Computed values

MnPt4Ni3 [I4/mmm]
functional: PET-OMat-S (machine-learned potential)
cell volume per atom: 13.6 Å³/atom

Hf3GeN [Cmcm]
functional: r²SCAN
lattice parameter a: 3.422 Å
cell length b: 11.03 Å
cell length c: 8.490 Å
D_calc: 12.89 g/cm3
mean distance to the closest neighbouring atom: 2.338 Å
mean Ge–neighbor distance (8 nearest neighbors): 2.768 Å

Ga2Bi2SeS [Cm], 1 + 1 superlattice
functional: HSE06+D3
D_calc: 6.457 g/cm3
mean distance to the closest neighbouring atom: 2.504 Å
lattice parameter a: 12.38 Å
cell length b: 3.935 Å
cell length c: 7.559 Å
interaxial angle β in the conventional cell: 110.9 deg

scheelite-type barium molybdate(VI)
functional: r²SCAN
remark: doubtful
conduction-band effective mass: 2.51 m_0